Calculated properties

With r2SCAN+rVV10, we obtain for VNbO4 in Pmma, #51 (spin-unpolarized) (remark: doubtful: it includes the strain energy of another functional's geometry) an energy relative to the ferromagnetically initialized configuration of 528.0 meV per V atom. Calculations on tetragonal perovskite PbVO3 (spin-unpolarized) with SCAN (remark: doubtful: it includes the strain energy of another functional's geometry) yield an energy relative to the ferromagnetically initialized configuration of 233.8 meV per V atom.